compound & system & functional & remark & transition level above valence band of amorphous Al2O3 (0/-2) [eV] \\
\hline
missing O atom near the interface of amorphous Al2O3 with amorphous SiO2 & 2.6 Å into the amorphous Al2O3 from interface 1 & HSE06 & one site in one model; the glass itself may hold the carrier; includes a wider rearrangement of the stack; this method missed its lab check & 5.02 \\